{"compound": "trigonal La2MgIn9", "space_group": "P-3m1", "system": "under biaxial strain of +3% in the (0001) plane", "method": "r2SCAN", "lattice parameter along the a axis [Å]": 6.837, "c lattice constant [Å]": 8.115, "ρ_calc [g/cm3]": 6.751, "mean nearest-neighbor separation [Å]": 3.273, "shortest La–neighbor distance in the first coordination shell [Å]": 3.400, "distance from La to its farthest first-shell neighbor [Å]": 3.423}
{"compound": "InGa2As3", "space_group": "P3m1", "method": "PBEsol", "lattice parameter along the a axis [Å]": 4.104, "c lattice constant [Å]": 10.09, "ρ_calc [g/cm3]": 5.405, "mean nearest-neighbor separation [Å]": 2.478, "shortest As–neighbor distance in the first coordination shell [Å]": 2.444, "distance from As to its farthest first-shell neighbor [Å]": 2.629}